Computed values

Pd8Au2Sn in No. 12 was studied in r²SCAN, where its real relative permittivity (n² − k²) at 633 nm equals -9.4 and its imaginary relative permittivity (2nk) at 633 nm equals 19.
Within r2SCAN+rVV10, Ba2MgS3 in No. 62 is found to have a ΔE_hull of 13 meV/atom, a cohesive energy of the solid of 4.77 eV/atom and a density of 3.97 g/cm3.
NaBNH5 (sodium amidoborane) in No. 61 was studied in r²SCAN, where its r2SCAN-calculated gap in the absence of spin-orbit effects equals 4.58 eV.
Ag2ZnAlSe4 in I-4 was studied in r2SCAN+rVV10, where its density of electronic states at ε_F equals 0.76 per eV per atom.